reaction MoO2(acac)2* → MoO(acac)2* + O* on Mo(110) precovered with 9.1 CO per nm², 1.75 nm² cell, acac: acetylacetonate
functional: rev-vdW-DF2
remark: the barrier may be too high, as the path starts above the reactants' lowest state
Mo-O separation at the saddle point for the dissociating bond: 2.84 Å
magnitude of the imaginary frequency at the transition state in the rigid-slab approximation: 109 1/cm
Q_ads^TS (Bader, net): -2.06 e
zero-point vibrational energy correction to the forward reaction barrier: -0.04 eV